DFT results

Bi4Ti in #72 by r2SCAN+rVV10 → EFG tensor eigenvalue Vzz for Ti -4.51 ×10²¹ V/m², (Vxx − Vyy)/Vzz at the Ti site 0.31, absolute value of eQV_zz/h at the titanium nucleus 26.9 MHz, highest NQR transition frequency for Ti 5.72 MHz
Pd6Fe2B in #225 by r²SCAN → EFG tensor eigenvalue Vzz for Fe 9.40 ×10²¹ V/m², (Vxx − Vyy)/Vzz at the Fe site 0.00, EFG tensor eigenvalue Vzz for Pd -2.51 ×10²¹ V/m², (Vxx − Vyy)/Vzz at the Pd site 0.31, absolute value of eQV_zz/h at the palladium nucleus 40.0 MHz, highest NQR transition frequency for Pd 11.8 MHz
NH4Sm(C2O4)(SO4)·H2O in #14 by r2SCAN+rVV10 → EFG tensor eigenvalue Vzz for N -0.81 ×10²¹ V/m², (Vxx − Vyy)/Vzz at the N site 0.43, absolute value of eQV_zz/h at the nitrogen nucleus 0.401 MHz, highest NQR transition frequency for N 0.344 MHz, EFG tensor eigenvalue Vzz for S -1.11 ×10²¹ V/m², (Vxx − Vyy)/Vzz at the S site 0.86
PtPd4Fe4 in #139 by r²SCAN → EFG tensor eigenvalue Vzz for Fe -1.89 ×10²¹ V/m², (Vxx − Vyy)/Vzz at the Fe site 0.33, EFG tensor eigenvalue Vzz for Pd 3.85 ×10²¹ V/m², (Vxx − Vyy)/Vzz at the Pd site 0.34, absolute value of eQV_zz/h at the palladium nucleus 61.4 MHz, highest NQR transition frequency for Pd 18.0 MHz
GdGaO3 in R-3c by r²SCAN → EFG tensor eigenvalue Vzz for Gd 21.1 ×10²¹ V/m², (Vxx − Vyy)/Vzz at the Gd site 0.00, absolute value of eQV_zz/h at the gadolinium nucleus 647 MHz, highest NQR transition frequency for Gd 323 MHz, EFG tensor eigenvalue Vzz for Ga 1.35 ×10²¹ V/m², (Vxx − Vyy)/Vzz at the Ga site 0.00
Zr4PdZn in I422 by r²SCAN → EFG tensor eigenvalue Vzz for Zr -6.45 ×10²¹ V/m², (Vxx − Vyy)/Vzz at the Zr site 0.51, absolute value of eQV_zz/h at the zirconium nucleus 27.4 MHz, highest NQR transition frequency for Zr 7.86 MHz, EFG tensor eigenvalue Vzz for Pd -1.35 ×10²¹ V/m², (Vxx − Vyy)/Vzz at the Pd site 0.00
MnPb3Br6Cl2 in #12 by r2SCAN+U+rVV10 → EFG tensor eigenvalue Vzz for Mn -0.79 ×10²¹ V/m², (Vxx − Vyy)/Vzz at the Mn site 0.81, absolute value of eQV_zz/h at the manganese nucleus 6.30 MHz, highest NQR transition frequency for Mn 1.72 MHz, EFG tensor eigenvalue Vzz for Cl -6.96 ×10²¹ V/m², (Vxx − Vyy)/Vzz at the Cl site 0.86
U2YTl3Te6 in #12 by r2SCAN+rVV10 → EFG tensor eigenvalue Vzz for Y -0.45 ×10²¹ V/m², (Vxx − Vyy)/Vzz at the Y site 0.80
BiRh3La in #74 by r²SCAN → EFG tensor eigenvalue Vzz for La -5.07 ×10²¹ V/m², (Vxx − Vyy)/Vzz at the La site 0.14, absolute value of eQV_zz/h at the lanthanum nucleus 25.3 MHz, highest NQR transition frequency for La 5.40 MHz, EFG tensor eigenvalue Vzz for Bi 48.9 ×10²¹ V/m², (Vxx − Vyy)/Vzz at the Bi site 0.12
KMgBO3 in P213 by r²SCAN → EFG tensor eigenvalue Vzz for O 3.96 ×10²¹ V/m², (Vxx − Vyy)/Vzz at the O site 0.83, absolute value of eQV_zz/h at the oxygen nucleus 2.45 MHz, highest NQR transition frequency for O 0.666 MHz
Sn2IrRuSr in #129 by r²SCAN → EFG tensor eigenvalue Vzz for Sr 0.22 ×10²¹ V/m², (Vxx − Vyy)/Vzz at the Sr site 0.00, absolute value of eQV_zz/h at the strontium nucleus 1.61 MHz, highest NQR transition frequency for Sr 0.269 MHz, EFG tensor eigenvalue Vzz for Ru 6.82 ×10²¹ V/m², (Vxx − Vyy)/Vzz at the Ru site 0.00
ordered CdGeAs1.5P0.5 in #5 by r2SCAN+rVV10 → EFG tensor eigenvalue Vzz for P -6.74 ×10²¹ V/m², (Vxx − Vyy)/Vzz at the P site 0.81
SrAgAlF6 in P-31c by r²SCAN → EFG tensor eigenvalue Vzz for Al 0.44 ×10²¹ V/m², (Vxx − Vyy)/Vzz at the Al site 0.00, absolute value of eQV_zz/h at the aluminum nucleus 1.55 MHz, highest NQR transition frequency for Al 0.465 MHz, EFG tensor eigenvalue Vzz for F 6.45 ×10²¹ V/m², (Vxx − Vyy)/Vzz at the F site 0.48
Sn2Al3AgCa3 in #189 by r²SCAN → EFG tensor eigenvalue Vzz for Al -1.08 ×10²¹ V/m², (Vxx − Vyy)/Vzz at the Al site 0.01, absolute value of eQV_zz/h at the aluminum nucleus 3.82 MHz, highest NQR transition frequency for Al 1.15 MHz, EFG tensor eigenvalue Vzz for Sn -21.4 ×10²¹ V/m², (Vxx − Vyy)/Vzz at the Sn site 0.00
CrTeSe in #156 by r2SCAN+rVV10 → EFG tensor eigenvalue Vzz for Se -1.73 ×10²¹ V/m², (Vxx − Vyy)/Vzz at the Se site 0.00
Bi2InLa in #123 by r2SCAN+rVV10 → EFG tensor eigenvalue Vzz for La -3.94 ×10²¹ V/m², (Vxx − Vyy)/Vzz at the La site 0.00, absolute value of eQV_zz/h at the lanthanum nucleus 19.6 MHz, highest NQR transition frequency for La 4.21 MHz, EFG tensor eigenvalue Vzz for In 6.85 ×10²¹ V/m², (Vxx − Vyy)/Vzz at the In site 0.00
LaMn3Sc4O12 in Im-3 by r2SCAN+U → EFG tensor eigenvalue Vzz for La 0.00 ×10²¹ V/m², EFG tensor eigenvalue Vzz for Mn 8.87 ×10²¹ V/m², (Vxx − Vyy)/Vzz at the Mn site 0.49, absolute value of eQV_zz/h at the manganese nucleus 70.8 MHz, highest NQR transition frequency for Mn 20.4 MHz, EFG tensor eigenvalue Vzz for Sc 0.34 ×10²¹ V/m²
Gd2H2IBr3 in #156 by r2SCAN+rVV10 → EFG tensor eigenvalue Vzz for I 11.5 ×10²¹ V/m², (Vxx − Vyy)/Vzz at the I site 0.00, absolute value of eQV_zz/h at the iodine nucleus 191 MHz, highest NQR transition frequency for I 57.3 MHz
ordered Cs1.5K0.5AuH3 in #164 by r2SCAN+rVV10 → EFG tensor eigenvalue Vzz for K 1.06 ×10²¹ V/m², (Vxx − Vyy)/Vzz at the K site 0.00, absolute value of eQV_zz/h at the potassium nucleus 1.54 MHz, highest NQR transition frequency for K 0.772 MHz, EFG tensor eigenvalue Vzz for H 0.92 ×10²¹ V/m², (Vxx − Vyy)/Vzz at the H site 0.17
CuCaSi in #109 by r²SCAN → EFG tensor eigenvalue Vzz for Ca -0.45 ×10²¹ V/m², (Vxx − Vyy)/Vzz at the Ca site 0.92, absolute value of eQV_zz/h at the calcium nucleus 0.442 MHz, highest NQR transition frequency for Ca 0.086 MHz, EFG tensor eigenvalue Vzz for Cu 7.00 ×10²¹ V/m², (Vxx − Vyy)/Vzz at the Cu site 0.34
ZnK4F6 in #167 by r²SCAN → EFG tensor eigenvalue Vzz for Zn 0.112 ×10²¹ V/m², (Vxx − Vyy)/Vzz at the Zn site 0.00, absolute value of eQV_zz/h at the zinc nucleus 0.331 MHz, highest NQR transition frequency for Zn 0.099 MHz, EFG tensor eigenvalue Vzz for F 5.12 ×10²¹ V/m², (Vxx − Vyy)/Vzz at the F site 0.15
RbLiMg(BH4)4 in Aea2 by r²SCAN → EFG tensor eigenvalue Vzz for Rb 1.39 ×10²¹ V/m², (Vxx − Vyy)/Vzz at the Rb site 0.40, absolute value of eQV_zz/h at the rubidium nucleus 4.48 MHz, highest NQR transition frequency for Rb 2.30 MHz, EFG tensor eigenvalue Vzz for Li -0.062 ×10²¹ V/m², (Vxx − Vyy)/Vzz at the Li site 0.58
CuIr2Ru in #123 by r²SCAN → EFG tensor eigenvalue Vzz for Ru -2.90 ×10²¹ V/m², (Vxx − Vyy)/Vzz at the Ru site 0.00, absolute value of eQV_zz/h at the ruthenium nucleus 32.3 MHz, highest NQR transition frequency for Ru 9.68 MHz, EFG tensor eigenvalue Vzz for Cu 0.81 ×10²¹ V/m², (Vxx − Vyy)/Vzz at the Cu site 0.00
C4H10O3S in #14 by r2SCAN+rVV10 → EFG tensor eigenvalue Vzz for S -19.6 ×10²¹ V/m², (Vxx − Vyy)/Vzz at the S site 0.52, absolute value of eQV_zz/h at the sulfur nucleus 32.9 MHz, highest NQR transition frequency for S 17.2 MHz
Zn10YSr in #47 by r²SCAN → EFG tensor eigenvalue Vzz for Sr 1.58 ×10²¹ V/m², (Vxx − Vyy)/Vzz at the Sr site 0.72, absolute value of eQV_zz/h at the strontium nucleus 11.6 MHz, highest NQR transition frequency for Sr 1.85 MHz, EFG tensor eigenvalue Vzz for Y -1.63 ×10²¹ V/m², (Vxx − Vyy)/Vzz at the Y site 0.97
Ru5MnV4 in #123 by r²SCAN → EFG tensor eigenvalue Vzz for Mn 0.27 ×10²¹ V/m², (Vxx − Vyy)/Vzz at the Mn site 0.00, absolute value of eQV_zz/h at the manganese nucleus 2.17 MHz, highest NQR transition frequency for Mn 0.652 MHz
BeAgTlBr4 in #11 by r2SCAN+rVV10 → EFG tensor eigenvalue Vzz for Tl -4.64 ×10²¹ V/m², (Vxx − Vyy)/Vzz at the Tl site 0.77, EFG tensor eigenvalue Vzz for Ag -5.65 ×10²¹ V/m², (Vxx − Vyy)/Vzz at the Ag site 0.32, EFG tensor eigenvalue Vzz for Be -0.06 ×10²¹ V/m², (Vxx − Vyy)/Vzz at the Be site 0.72
Mn2Sr2BaSi4O14 in #5 by r2SCAN+U → EFG tensor eigenvalue Vzz for Ba 8.04 ×10²¹ V/m², (Vxx − Vyy)/Vzz at the Ba site 0.44, absolute value of eQV_zz/h at the barium nucleus 45.9 MHz, highest NQR transition frequency for Ba 23.6 MHz, EFG tensor eigenvalue Vzz for Sr -5.86 ×10²¹ V/m², (Vxx − Vyy)/Vzz at the Sr site 0.41
CsEuB3H12 in #18 by r²SCAN → EFG tensor eigenvalue Vzz for Cs 2.80 ×10²¹ V/m², (Vxx − Vyy)/Vzz at the Cs site 0.60, absolute value of eQV_zz/h at the cesium nucleus 0.232 MHz, highest NQR transition frequency for Cs 0.048 MHz, EFG tensor eigenvalue Vzz for Eu 2.34 ×10²¹ V/m², (Vxx − Vyy)/Vzz at the Eu site 0.44
Sr2In3Bi2 in C2/m by r2SCAN+rVV10 → EFG tensor eigenvalue Vzz for Sr -2.11 ×10²¹ V/m², (Vxx − Vyy)/Vzz at the Sr site 0.63, absolute value of eQV_zz/h at the strontium nucleus 15.6 MHz, highest NQR transition frequency for Sr 2.51 MHz, EFG tensor eigenvalue Vzz for Bi 34.5 ×10²¹ V/m², (Vxx − Vyy)/Vzz at the Bi site 0.82
ZrOSe in #129 by r²SCAN → EFG tensor eigenvalue Vzz for Zr 2.32 ×10²¹ V/m², (Vxx − Vyy)/Vzz at the Zr site 0.00, absolute value of eQV_zz/h at the zirconium nucleus 9.88 MHz, highest NQR transition frequency for Zr 2.96 MHz, EFG tensor eigenvalue Vzz for O 1.64 ×10²¹ V/m², (Vxx − Vyy)/Vzz at the O site 0.00
Zn5CoSc6 in #65 by r²SCAN → EFG tensor eigenvalue Vzz for Co -0.33 ×10²¹ V/m², (Vxx − Vyy)/Vzz at the Co site 0.96, absolute value of eQV_zz/h at the cobalt nucleus 3.36 MHz, highest NQR transition frequency for Co 0.649 MHz